Q: What does HSE06 on r²SCAN geometries give for an O atom (bonded to 1 In and 2 Zn; 3.23 Å from the defect) at interstitial H (charge -1; as H on metal; nearest metals In at 1.7 Å, In at 3.0 Å, Ga at 3.2 Å, In at 3.3 Å and Zn at 3.6 Å) in underdense amorphous InGaZnO4 of density 4.75 g/cm³ (remark: such values missed their lab check; a learned potential made the glass; usually not the lowest form at this charge)?
A: The nuclear quadrupole coupling constant C_Q of ¹⁷O is 5.71 MHz.

Task: estimate the LAK on r²SCAN geometries result for an O atom (bonded to 2 In, 1 Ga and 1 Zn; 3.47 Å from the defect) at interstitial H (charge -1; as a hydroxyl; nearest metals In at 2.6 Å, In at 2.7 Å, In at 2.8 Å, In at 2.8 Å and Zn at 3.1 Å) in a-InGaZnO (In:Ga:Zn = 4:2:3) (remark: such values missed their lab check; a learned potential made the glass; it may ionize in a larger cell; metals trap two of the electrons, and in HSE06 such forms are almost never as stable as charge +1; includes a lasting rearrangement of the glass).
Answer: nuclear quadrupole coupling constant C_Q of ¹⁷O -2.06 MHz

Q: What does r2SCAN meta-GGA give for an O atom (bonded to 2 In and 1 Ga; 3.41 Å from the defect) at an O vacancy holding one H (charge -1; as H on metal; the missing O was bonded to 1 In and 2 Ga; nearest metals In at 1.5 Å, Ga at 1.7 Å, Ga at 2.7 Å, Ga at 3.5 Å and In at 3.7 Å) in amorphous In-Ga oxide (In:Ga = 1:1) (remark: such values missed their lab check; a learned potential made the glass; metals trap two of the electrons, and in HSE06 such forms are almost never as stable as charge +1)?
A: The nuclear quadrupole coupling constant C_Q of ¹⁷O is 5.42 MHz and the electric field gradient asymmetry parameter is 0.43.

Task: estimate the r2SCAN meta-GGA result for an O atom (bonded to 2 In and 2 Zn; 3.21 Å from the defect) at an O vacancy holding one H (charge +1; as H on metal; the missing O was bonded to 3 In; nearest metals In at 2.1 Å, In at 2.2 Å, In at 2.6 Å, Zn at 3.3 Å and Zn at 3.5 Å) in a-InGaZnO (In:Ga:Zn = 3:1:2) (remark: such values missed their lab check; a learned potential made the glass).
Answer: nuclear quadrupole coupling constant C_Q of ¹⁷O 3.94 MHz and electric field gradient asymmetry parameter 0.53

Q: What does LAK on r²SCAN geometries give for an O atom (bonded to 1 In, 1 Ga and 1 Zn at 1.83 to 2.14 Å) in a-InGaZnO (In:Ga:Zn = 1:1:2) (defect-free, quenched sample 5) (remark: such values missed their lab check; a learned potential made the glass)?
A: The nuclear quadrupole coupling constant C_Q of ¹⁷O is 4.92 MHz.

Q: What does r2SCAN meta-GGA give for an O atom (bonded to 1 Ga and 3 Zn; 3.74 Å from the defect) at interstitial H (charge -1; as a hydroxyl; nearest metals Zn at 2.4 Å, Zn at 2.5 Å, Zn at 2.6 Å, Ga at 2.6 Å and Zn at 3.0 Å) in a-InGaZnO (In:Ga:Zn = 1:3:6) (remark: such values missed their lab check; a learned potential made the glass; metals trap two of the electrons, and in HSE06 such forms are almost never as stable as charge +1; includes a lasting rearrangement of the glass)?
A: The nuclear quadrupole coupling constant C_Q of ¹⁷O is 3.77 MHz and the electric field gradient asymmetry parameter is 0.71.

Q: What does HSE06 on r²SCAN geometries give for an O atom (bonded to 3 Ga and 1 Zn; 3.20 Å from the defect) at an O vacancy (charge 0; the missing O was bonded to 1 Ga and 3 Zn; nearest metals Zn at 1.4 Å, Ga at 1.6 Å, Zn at 2.0 Å, Zn at 2.0 Å and Ga at 3.1 Å) in amorphous In-Ga-Zn oxide (In:Ga:Zn = 1:3:2) (remark: such values missed their lab check; a learned potential made the glass)?
A: The nuclear quadrupole coupling constant C_Q of ¹⁷O is -2.42 MHz.

Q: What does r²SCAN with semicore states give for an O atom (bonded to 2 In and 1 Ga at 1.90 to 2.11 Å) in a-InGaZnO (In:Ga:Zn = 2:2:1) (defect-free, quenched sample 4) (remark: such values missed their lab check; a learned potential made the glass)?
A: The nuclear quadrupole coupling constant C_Q of ¹⁷O is 4.96 MHz.

Task: estimate the HSE06 on r²SCAN geometries result for an O atom (bonded to 3 In; to 4 In without the defect; 3.60 Å from the defect) at interstitial H (charge -1; as H on metal; nearest metals In at 1.8 Å, In at 2.2 Å, In at 2.8 Å, In at 3.4 Å and In at 3.5 Å) in In2O3 in the amorphous phase (remark: such values missed their lab check; a learned potential made the glass; usually not the lowest form at this charge; the sign means little, as η is near 1).
Answer: nuclear quadrupole coupling constant C_Q of ¹⁷O 3.87 MHz

Q: What does LAK on r²SCAN geometries give for an O atom (bonded to 3 In and 1 Zn; 2.62 Å from the defect) at an O vacancy (charge 0; the missing O was bonded to 3 In and 1 Zn; nearest metals Zn at 1.9 Å, In at 2.0 Å, In at 2.1 Å, In at 2.3 Å and In at 3.7 Å) in a-InGaZnO (In:Ga:Zn = 4:1:1) (remark: such values missed their lab check; a learned potential made the glass; it may ionize in a larger cell)?
A: The nuclear quadrupole coupling constant C_Q of ¹⁷O is 4.52 MHz.

Q: What does LAK on r²SCAN geometries give for an O atom (bonded to 3 In; 3.04 Å from the defect) at an O vacancy (charge 0; the missing O was bonded to 4 In; nearest metals In at 2.0 Å, In at 2.0 Å, In at 2.5 Å, In at 3.0 Å and Zn at 3.4 Å) in a-InGaZnO (In:Ga:Zn = 10:1:1) (remark: such values missed their lab check; a learned potential made the glass; it may ionize in a larger cell)?
A: The nuclear quadrupole coupling constant C_Q of ¹⁷O is 3.68 MHz.

Task: estimate the LAK on r²SCAN geometries result for an O atom (neighbours Zn at 1.90 Å (which has 3 O), Zn at 1.92 Å (3 O), Zn at 1.97 Å (4 O), Zn at 2.08 Å (4 O); 2.61 Å from the defect) at an O vacancy (charge +2; the missing O was bonded to 1 Ga and 3 Zn; nearest metals Zn at 2.3 Å, Zn at 2.4 Å, Ga at 2.7 Å, Zn at 2.7 Å and Zn at 3.2 Å) in amorphous gallium zinc oxide with an atomic Ga:Zn ratio of 1:5 (remark: such values missed their lab check; a learned potential made the glass).
Answer: nuclear quadrupole coupling constant C_Q of ¹⁷O 2.08 MHz and electric field gradient asymmetry parameter 0.78

Q: What does r²SCAN with semicore states give for an O atom (bonded to 3 In and 1 Zn at 1.99 to 2.25 Å) in amorphous In-Ga-Zn oxide (In:Ga:Zn = 2:1:2) (defect-free, quenched sample 1) (remark: such values missed their lab check; a learned potential made the glass)?
A: The nuclear quadrupole coupling constant C_Q of ¹⁷O is 1.86 MHz.

Task: estimate the HSE06 on r²SCAN geometries result for an O atom (neighbours Ga at 1.81 Å (which has 4 O), Ga at 1.97 Å (5 O), In at 2.10 Å (5 O); 2.43 Å from the defect) at interstitial H (charge -1; as H on metal; nearest metals Ga at 1.5 Å, Ga at 2.5 Å, In at 2.5 Å, Ga at 3.0 Å and Ga at 3.2 Å) in amorphous indium gallium oxide with an atomic In:Ga ratio of 1:5 (remark: such values missed their lab check; a learned potential made the glass; usually not the lowest form at this charge; includes a lasting rearrangement of the glass; the sign means little, as η is near 1).
Answer: nuclear quadrupole coupling constant C_Q of ¹⁷O 4.92 MHz and electric field gradient asymmetry parameter 0.94

Q: What does HSE06 on r²SCAN geometries give for an O atom (bonded to 1 In and 3 Zn; 2.84 Å from the defect) at an O vacancy (charge 0; the missing O was bonded to 1 In and 3 Zn; nearest metals In at 1.9 Å, Zn at 2.0 Å, Zn at 2.5 Å, Zn at 2.6 Å and Zn at 3.3 Å) in amorphous indium zinc oxide with an atomic In:Zn ratio of 1:2 (remark: such values missed their lab check; a learned potential made the glass; the structure isn't a minimum in HSE06; includes a lasting rearrangement of the glass)?
A: The nuclear quadrupole coupling constant C_Q of ¹⁷O is 1.36 MHz.

Task: estimate the r2SCAN meta-GGA result for an O atom (bonded to 1 In and 3 Zn; 2.01 Å from the defect) at an O vacancy holding two H (charge +2; as one H on metal and a hydroxyl; the missing O was bonded to 1 In and 3 Zn; nearest metals Zn at 1.9 Å, Zn at 2.2 Å, In at 2.3 Å, Zn at 2.8 Å and Zn at 3.1 Å) in amorphous indium zinc oxide with an atomic In:Zn ratio of 1:5 (remark: such values missed their lab check; a learned potential made the glass).
Answer: nuclear quadrupole coupling constant C_Q of ¹⁷O -2.43 MHz and electric field gradient asymmetry parameter 0.40

Q: What does HSE06 on r²SCAN geometries give for an O atom (bonded to 3 In and 1 Zn; 3.31 Å from the defect) at an O vacancy (charge 0; the missing O was bonded to 3 In and 1 Ga; nearest metals In at 1.7 Å, Ga at 1.7 Å, In at 2.6 Å, In at 2.8 Å and In at 3.5 Å) in a-InGaZnO (In:Ga:Zn = 3:1:1) (remark: such values missed their lab check; a learned potential made the glass)?
A: The nuclear quadrupole coupling constant C_Q of ¹⁷O is 2.80 MHz.

Q: What does r2SCAN meta-GGA give for an O atom (bonded to 2 Ga and 1 Zn; 3.99 Å from the defect) at interstitial H (charge -1; as a hydroxyl; nearest metals Ga at 2.4 Å, Ga at 2.5 Å, Zn at 2.5 Å, Ga at 2.7 Å and Ga at 2.9 Å) in amorphous gallium zinc oxide with an atomic Ga:Zn ratio of 1:1 (remark: such values missed their lab check; a learned potential made the glass; metals trap two of the electrons, and in HSE06 such forms are almost never as stable as charge +1; includes a lasting rearrangement of the glass)?
A: The nuclear quadrupole coupling constant C_Q of ¹⁷O is 5.66 MHz and the electric field gradient asymmetry parameter is 0.53.

Task: estimate the r2SCAN meta-GGA result for an O atom (bonded to 3 Ga at 1.82 to 2.04 Å) in amorphous Ga2O3 (defect-free, quenched sample 1) (remark: such values missed their lab check; a learned potential made the glass).
Answer: nuclear quadrupole coupling constant C_Q of ¹⁷O 4.79 MHz and electric field gradient asymmetry parameter 0.73

Q: What does r2SCAN meta-GGA give for an O atom (bonded to 3 In and 1 Zn; 3.54 Å from the defect) at interstitial H (charge +1; as a hydroxyl; nearest metals Zn at 2.4 Å, Zn at 2.6 Å, In at 2.6 Å, In at 2.8 Å and In at 3.0 Å) in amorphous In-Zn oxide (In:Zn = 1:1) (remark: such values missed their lab check; a learned potential made the glass)?
A: The nuclear quadrupole coupling constant C_Q of ¹⁷O is -1.74 MHz and the electric field gradient asymmetry parameter is 0.70.

Task: estimate the HSE06 on r²SCAN geometries result for an O atom (bonded to 1 In and 3 Zn; 3.12 Å from the defect) at an O vacancy (charge 0; the missing O was bonded to 1 In, 1 Ga and 2 Zn; nearest metals In at 1.5 Å, Ga at 1.8 Å, Zn at 1.8 Å, Zn at 2.8 Å and Ga at 3.7 Å) in a-InGaZnO (In:Ga:Zn = 2:1:1) (remark: such values missed their lab check; a learned potential made the glass).
Answer: nuclear quadrupole coupling constant C_Q of ¹⁷O 2.11 MHz

Q: What does HSE06 on r²SCAN geometries give for an O atom (bonded to 3 Ga; 3.44 Å from the defect) at interstitial H (charge -1; as H on metal; nearest metals Ga at 1.7 Å, Ga at 2.0 Å, Ga at 2.2 Å, Ga at 2.7 Å and Ga at 2.9 Å) in amorphous gallium zinc oxide with an atomic Ga:Zn ratio of 5:1 (remark: such values missed their lab check; a learned potential made the glass; usually not the lowest form at this charge; the sign means little, as η is near 1)?
A: The nuclear quadrupole coupling constant C_Q of ¹⁷O is 5.69 MHz.

Task: estimate the LAK on r²SCAN geometries result for an O atom (bonded to 1 Ga and 3 Zn; to 1 In, 1 Ga and 2 Zn without the defect; 3.53 Å from the defect) at interstitial H (charge +1; as a hydroxyl; nearest metals Zn at 2.3 Å, Zn at 2.4 Å, Zn at 2.4 Å, Zn at 2.6 Å and Zn at 2.7 Å) in amorphous In-Ga-Zn oxide (In:Ga:Zn = 1:1:4) (remark: such values missed their lab check; a learned potential made the glass; includes a lasting rearrangement of the glass).
Answer: nuclear quadrupole coupling constant C_Q of ¹⁷O 2.94 MHz

Q: What does r2SCAN meta-GGA give for an O atom (bonded to 3 Ga; 2.55 Å from the defect) at an O vacancy holding two H (charge 0; as two H on metals; the missing O was bonded to 1 In and 2 Ga; nearest metals Ga at 1.9 Å, In at 2.4 Å, In at 3.1 Å, Ga at 3.3 Å and Ga at 3.4 Å) in amorphous indium gallium oxide with an atomic In:Ga ratio of 1:2 (remark: such values missed their lab check; a learned potential made the glass; includes a lasting rearrangement of the glass)?
A: The nuclear quadrupole coupling constant C_Q of ¹⁷O is 7.54 MHz and the electric field gradient asymmetry parameter is 0.25.